(112̄0)-oriented alpha-CoNaO₂ surface, 5.9 Å film | PBE | electron affinity (EA) 3.4 eV